r2SCAN on r2SCAN+rVV10 geometries run on am-SiO2 with a surface OH concentration of 4.1 per nm², C atom (in C12H34N4Zr; bonded to 3 H and C; 5.1 Å above the adsorbate-free surface's top heavy atom) of reacted Zr(NEtMe)4 (turned into C12H34N4Zr (with H2 from the slab, on O)), coverage 0.69 × 10¹⁴ cm⁻² (remark: one small patch, and a learned potential made the glass; the surface is metastable, as it has a lower form; other products may be lower) finished: net Bader charge of the carbon atom in the ground state = 0.03 e, QTAIM charge of C in the presence of the core hole, including the hole's charge = -1.12 e, Bader electrons gained by the adsorbate upon core-hole creation (overestimates the charge transfer) = 0.09
r2SCAN on r2SCAN+rVV10 geometries run on uncovered (0001) face of ruthenium, C atom (bonded to H, 2 C and Pt; one of 2 alike) of intact adsorbed Pt(MeCp)Me3, coverage 0.99 × 10¹⁴ cm⁻² (remark: partly dissociated, with a bond stretched by over 18%; at best metastable, as a reacted form is lower) finished: net Bader charge of the carbon atom in the ground state = -0.17 e, QTAIM charge of C in the presence of the core hole, including the hole's charge = -1.18 e, Bader electrons gained by the adsorbate upon core-hole creation (overestimates the charge transfer) = 0.77, initial-state ΔBE(C 1s) range across like atoms (max − min) = 0.25 eV